{"formula": "tetragonal polymorph of HfO2 (P42/nmc) with 6.25% of its cation sites taken by La and 6.25% by Nb", "case": "epitaxially strained to the (001) plane of the polar phase at -2% biaxial strain, in its own lowest-energy orientation, single Hf28La2Nb2O64 SQS", "xc": "r2SCAN+rVV10", "remark": "the tetragonal cell is distorted, and is tetragonal only on average", "mean bond length of Nb [Å]": 1.924}